Calculated properties

Formula	Case	Method	Remark	sum of F atomic spin populations [electrons]	sum of O atomic spin populations [electrons]	sum of Y atomic spin populations [electrons]
C-type Y2O3	defect pair of a F dopant on an O site and a F dopant on an O site, q = +1, S = 1/2, approximately C1 symmetry	DD-PBE0 on HSE06 geometries	this charge is never the stable one	0.19	0.29	0.53